Calculations on Y3RhGa3Sn2 (space group #189) with GGA-PBEsol (remark: without LO-TO splitting) yield a highest optical phonon frequency at Γ of 202 cm-1.

Calculations on sulfur at the oxygen position (S_O) (next to 1 P) in serrabrancaite (H2MnPO5) (1 out of 20) with HSE (remark: not the ground state) yield a ΔE_sub of 3.43 eV.

Calculations on V2Rh2In (space group #139) with HSE (remark: doubtful: the average over energy may be far from the value at the Fermi level itself, and can even change the other way) yield a DOS within ~0.4 eV of E_F of 0.456 states/eV per atom.

With vdW-DF2, we obtain for a neutral iridium-on-nickel antisite (Ir_Ni) (site 6 of 7) in IrNi14Ga (space group #38) (48-atom supercell) a DOS within ~0.4 eV of E_F of 1.532 states/eV per atom, a spin polarization near the Fermi level of -35.82 %, a net spin magnetic moment per cell of 18.89 μ_B and a largest local magnetic moment (spin contribution) of 0.595 μ_B.

With DFT-LDA, we obtain for Zr2CoGa (space group #11) (remark: doubtful: it includes the strain energy of another functional's geometry) a formation energy per atom of -0.48 eV per atom.

With r²SCAN, we obtain for arsenic at the tellurium position (As_Te) in RbSbTe2 (space group #166) (1 out of 14) a computed largest eigenvalue gap in the neighborhood of the Fermi level of 0.946 eV and a computed energy gap between occupied and unoccupied states of 0.000 eV.

Calculations on Cu substituting for Ge (next to 1 Al, 3 Mg and 3 Y) in MgYAlGe2 (space group P3m1) (1 in 12) with HSE yield a DOS within ~0.4 eV of E_F of 0.207 states/eV per atom.

With HSE, we obtain for AuZn5 (space group #11) (remark: doubtful: it includes the strain energy of another functional's geometry) a formation energy per atom of -0.08 eV per atom.

Calculations on the (100) surface plane of K2CdSnS4 (space group #82) (thickness t = 14.5 Å) with HISS yield a computed band gap of 3.35 eV. As measured, bulk K2CdSnS4 (monoclinic) has a band gap of 2.2 eV.

With rSCAN, we obtain for the (110) surface plane of SrH4N2 (space group #141) (thickness t = 5.8 Å) (remark: doubtful: it includes the strain energy of another functional's geometry) a surface formation energy of 0.38 J m⁻².

Calculations on phosphorus at the oxygen position (P_O) in Sn2CN2O (space group #56) (1 out of 8) with r²SCAN yield a length of lattice vector a of 5.398 Å, a cell length b of 13.74 Å, a c-axis lattice parameter of 5.804 Å, an average distance from the impurity site to the 4 nearest atoms of 2.568 Å and a ΔV_atom/V_atom of 4.888 %.

Calculations on platinum at the palladium position (Pt_Pd) in a sheet of PdSnSe4 (1 out of 6) with GGA-PBEsol yield a computed largest eigenvalue gap in the neighborhood of the Fermi level of 0.487 eV and a computed energy gap between occupied and unoccupied states of 0.487 eV.